Computed values

Q: What does PET-OMat-S (machine-learned potential) give for tetragonal YOCl?
A: The shear modulus (Hill average) is 30.02 GPa, the Young's modulus (Hill average) is 79.03 GPa, the elastic constant C11 is 150.1 GPa, the elastic constant C12 is 55.64 GPa, the elastic constant C13 is 57.61 GPa and the elastic constant C33 is 65.96 GPa.

Q: What does SevenNet-l3i5 (machine-learned potential) give for HfTi2N3 (P-3m1)?
A: The shear modulus (Hill average) is 131.0 GPa, the Young's modulus (Hill average) is 337.8 GPa, the elastic constant C11 is 422.5 GPa, the elastic constant C12 is 178.4 GPa, the elastic constant C13 is 193.4 GPa and the elastic constant C33 is 430.6 GPa.

Q: What does SevenNet-l3i5 (machine-learned potential) give for orthorhombic Hf2Ag (Cmmm, #65)?
A: The shear modulus (Hill average) is 22.53 GPa, the Young's modulus (Hill average) is 63.00 GPa, the highest zone-centre vibration of the computed cell is 116.8 cm⁻¹, the energy relative to the I4/mmm order is 196.8 meV/atom, the Poisson's ratio (Hill average) is 0.398 and the longitudinal speed of sound in a polycrystal is 3.256 km/s.

Task: estimate the PET-OMat-S (machine-learned potential) result for tetragonal Ba2CuWSe6 (I4/m, #87).
Answer: shear modulus (Hill average) 11.90 GPa, Young's modulus (Hill average) 32.82 GPa, elastic constant C11 103.7 GPa, elastic constant C12 37.13 GPa, elastic constant C13 28.47 GPa and elastic constant C33 47.23 GPa